DFT-LDA run on As2S2Se (space group R3m) finished: effective mass of electrons = 0.27 m₀
optB88-vdW run on Mg4SnS5 (space group Immm) finished: effective mass of electrons = 0.36 m₀
r2SCAN meta-GGA run on ordered Na0.25Li0.75Cl0.75Br0.25 (space group Pm-3m) finished: effective mass of electrons = 0.42 m₀
DFT-LDA run on Na5LiO6 (space group Cm) finished: effective mass of electrons = 1.03 m₀
DFT-LDA run on In5GaSe3S3 (space group P3m1) finished: effective mass of electrons = 0.09 m₀
SCAN+rVV10 run on ordered Zr0.5Ti0.5Se1.5S1.5 (space group Pm) (remark: doubtful) finished: effective mass of electrons = 0.48 m₀
r²SCAN+D4 run on ordered Mg0.2Zn0.8Se (space group I-4) finished: effective mass of electrons = 0.15 m₀
r²SCAN-L run on BeHg2Cd2S5 (space group Imm2) finished: effective mass of electrons = 0.13 m₀
r2SCAN meta-GGA run on CdHg2Zn2S5 (space group R3m) finished: effective mass of electrons = 0.11 m₀
SOGGA run on K2Li2HfSe4 (space group C2/m) (remark: doubtful) finished: effective mass of electrons = 0.38 m₀
r2SCAN meta-GGA run on NaCu2PSe4 (space group I-42m) finished: effective mass of electrons = 0.19 m₀
HSE06 hybrid DFT run on Pb4Br4I3Cl (space group Cm) finished: effective mass of electrons = 0.43 m₀
AM05 run on CdAt2 (space group R-3m) finished: effective mass of electrons = 0.13 m₀
MGGAC run on BaSbO3 (space group R-3) finished: effective mass of electrons = 0.31 m₀
rVV10 run on LaYO2BrI (space group Imm2) finished: effective mass of electrons = 0.69 m₀
DFT (PBEsol) run on Ag2CdHfSe2Te2 (space group Fmm2) (remark: doubtful) finished: effective mass of electrons = 0.65 m₀
DFT (PBEsol) run on Zn2AlNO2 (space group Cmc2_1) finished: effective mass of electrons = 0.25 m₀
LAK run on GeSSe (space group Cc) finished: effective mass of electrons = 0.80 m₀
DFT (PBEsol) run on ordered MgS0.8Se0.2 (space group R3m) finished: effective mass of electrons = 0.24 m₀
TASK run on GaAlB2P4 (space group Cm) (remark: doubtful) finished: effective mass of electrons = 0.37 m₀
HSE06 hybrid DFT run on ordered NaMg0.5Zn0.5As (space group P-4m2) finished: effective mass of electrons = 0.08 m₀
N12 run on Ca3SrTaNbO9 (space group P3m1) finished: effective mass of electrons = 0.84 m₀
r2SCAN meta-GGA run on LaScCS (space group R3m) finished: effective mass of electrons = 0.44 m₀
r²SCAN+SOC run on ordered In0.8Al0.2As (space group Imm2) finished: effective mass of electrons = 0.03 m₀